DFT results

As2CaO8Pt (C2/m, #12), +2% biaxial strain in the (001) plane, other dimensions held by GGA-PBEsol => static dielectric constant 11.9
MgAl2Se4 (I-42m) by GGA-PBEsol => static dielectric constant 8.3
Ga2Se2Te (I4_1md, #109), +1% uniaxial strain along [001], other dimensions held by r²SCAN => static dielectric constant 8.7
I4LiNa2Tl (Cmmm, #65) by r²SCAN => static dielectric constant 13.8
NaLiCdTiO4 (I-4), +3% biaxial strain in the (001) plane by r²SCAN => static dielectric constant 8.3
Mg3Se4Zn (P-43m, #215) by GGA-PBEsol => static dielectric constant 8.0
Mg2OS (Cmmm, #65), +5.4% shear strain between [010] and [100] by r2SCAN+D3(BJ)-ATM => static dielectric constant 6.5
AgCdKS2 (P2/c, #13) by GGA-PBEsol => static dielectric constant 9.8